First-principles data

[DFT-r2SCAN] Mg diffusion along the Σ5 (210)[001] symmetric tilt grain boundary in fcc Ir (remark: this method missed its lab check): segregation energy referenced to the solute's lowest-energy site in bulk Ir (negative values favor segregation) = -0.52 eV
[r²SCAN+rVV10] zinc-blende ZnS(110) with 1 ML of H2S (one per surface Zn), one-third dissociated into SH and H, band of the Si-S stretch of SH bonded to Si and Zn (one mode per cell) at the reacting site after the step S-H* + SiMe3(NMe2) → S-SiMe3* + HNMe2, simulation cell of 1.2 nm² (remark: the product may have lower forms): ⟨d⟩ of the stretching bonds = 2.216 Å, Cartesian harmonic force constant k coupling the two atoms along their bond = 8.1 eV/Å²